ωB97M-V//r²SCAN+rVV10 predicts that the reaction Mg-O-H* + HfCl4 → Mg-O-HfCl3* + HCl (next cycle's ligand exchange; following O-H* + MgCp2 → O-Mg(C5H5)* + CpH and then O-Mg(C5H5)* + H2O → O-Mg(OH)* + CpH; the grafted Mg is bonded to two O and one OH of the surface) on OH-terminated α-cristobalite SiO2(101), 4.9 single SiOH/nm² (1.63 nm² slab cell) (remark: not checked against measurements; the reference surface relaxed to a lower form) has a reaction energy (from the separated reactants to the separated products, at the best site found) of -0.27 eV.

PBEsol on r²SCAN geometries gives the model's 10 Ti atoms bonded to three N and one O in the electrode in a stack of MIM structure with a monoclinic HfO2(001) dielectric and TiN(111) electrodes (remark: atoms' shifts narrowly missed their lab check; one small model of the interface) a mean initial-state Ti 2p binding-energy shift (relative to the mean line inside the electrode) of -0.46 eV, a lowest initial-state Ti 2p binding-energy shift (relative to the mean line inside the electrode) of -0.75 eV and a highest initial-state Ti 2p binding-energy shift (relative to the mean line inside the electrode) of -0.34 eV.

r²SCAN+rVV10 predicts that the reaction SiH3* → SiH2* + H* (decomposition of an adsorbed fragment; the group's H moves to a surface Si atom that is three or more bonds from its site, and its Si atom bonds to a surface Ge atom that is two bonds from its site) at the two atoms of one dimer (Si-SiH3 and Si-H) on otherwise clean Si0.5Ge0.5(001)-(2×1) coherently strained to Si (−2.0% strain) (2.36 nm² slab cell) (remark: not checked against measurements; a state with two lone dangling bonds may have a lower, spin-polarized form; one random arrangement of the alloy; the reference surface relaxed to a lower form) has a reaction energy of -0.27 eV.

r2SCAN meta-GGA gives an As dopant on an O site in monoclinic HfO2 (space group P2_1/c) (3-coordinate O site, mean O–Hf bond length 2.08 Å, spin-only moments 0 μB (charge +3) and 1 μB (charge +2), charge +3 in a higher-lying local minimum) (remark: it has rearranged away from the named sites; one charge is never the lowest (negative U); such values missed their lab check) a relaxation energy (charge +3, from the geometry of charge +2) of 1.27 eV, a Huang Rhys factor (charge +3, from the geometry of charge +2) of 34, an effective phonon energy (charge +3, along the +3/+2 configuration coordinate) of 32 meV, a relaxation energy (charge +2, from the geometry of charge +3) of 1.74 eV, a Huang Rhys factor (charge +2, from the geometry of charge +3) of 65 and an effective phonon energy (charge +2, along the +3/+2 configuration coordinate) of 24 meV.

rev-vdW-DF2 predicts that dissociation of adsorbed SiO into O* and Si* on Mo(110) at a Si precoverage of 16.9 nm⁻² (simulation cell of 1.12 nm² in the surface plane) (remark: this method missed its lab check on clean surfaces' barriers; the barrier may be too high, as the path starts above the reactants' lowest state) has an activation barrier from the adsorbed reactant of 0.62 eV, an energy of the transition state relative to the gas-phase reactant of -1.45 eV and an energy of the transition state less that on the clean surface, both relative to the gas of 1.81 eV.

rev-vdW-DF2 on r²SCAN+rVV10 geometries predicts that one Zr atom on a defect-free, freestanding hexagonal SiO2 bilayer (remark: the same calculation in r2SCAN+rVV10 missed its lab check) has a binding energy (at its deepest site, against the free atom, positive if bound) of 2.30 eV and an energy relative to the free atom (at the transition state for passing through) of 0.39 eV.

transition-state theory on HSE06-D3(BJ)//r²SCAN+rVV10 gives the reaction [C2H3O2]* + Mo(C6H6)2 → [C2H3O2]Mo(C6H6)* + C6H6 at a full inhibitor layer of acetic acid (bound by AcOH + NH2* → C2H3O2* + NH3; 4.3 per nm²), less one molecule per cell, on amorphous Si3N4 with 4.3 NH2 and 4.3 NH per nm² (1.16 nm² cell, gas at 10 Pa) (remark: not checked against measurements; a structure isn't fully relaxed; from a constrained structure, not a true saddle; its edge-sharing tetrahedra may be unusually reactive; one patch of a glass that a learned potential made; the slab has a lower form; the true top may be higher; with estimated vibrations) a log10 of the reaction probability per collision (250 °C) of -4.2.

r²SCAN+rVV10 gives a free-standing (101) film of 8 cation layers cut from non-polar orthorhombic (Pbcn) ZrO2 (indexed on a 5.0 × 5.6 × 5.2 Å cell, with 3 H2O taken up on each face per 41 Å² cell) (remark: not checked against measurements; the Pbcn crystal isn't quite a minimum; sensitive to the arrangement of H; the k-mesh can miss a band edge) an electron affinity (from the bulk band edge, mean of both faces) of 1.59 eV.